a Ti3Hf gate on HfSiO4 was studied in r2SCAN with HSE06 band edges (remark: a learned potential made the glass; doubtful), where its hole barrier equals 4.881 eV.

the orthorhombic Ba2ZnSb2 (010)/rhombohedral Ca2PI (0001) interface was studied in r2SCAN+rVV10 with HSE06 band edges, where its valence offset (film less substrate) equals 2.04 eV and its conduction offset (film less substrate) equals 0.33 eV.